| compound | system | method | remark | result |
|---|---|---|---|---|
| Al₃Sc(111)/WC-type TaN(0001) CSL heterointerface (N-terminated TaN) with interstitial O | 0.87 nm² of interface per solute atom, surface cell ratio 1:4, relative rotation 0°, residual TaN strain -1.6% / -1.6% | r²SCAN | not checked against measurements; an idealized interface, with no sites tried inside the TaN; the fracture surfaces are metastable; the conductor would break within itself first | free-surface segregation energy from an interstitial site in bulk Al3Sc (negative if bound) (solute on the TaN fracture surface) -0.10 eV |
| B (interstitial) at the (111) Al₃Sc // (0001) Ru coincidence interface | one solute per 0.87 nm² of interface, lattice-matched at 3:13 surface cells with a 16.1° twist, mismatch strain of 2.7% and 2.7% taken up by Ru | r²SCAN | not checked against measurements; an idealized interface, with no sites tried inside the Ru; the conductor would break within itself first | free-surface segregation energy from an interstitial site in bulk Al3Sc (negative if bound) (solute on the Al3Sc fracture surface) -1.04 eV |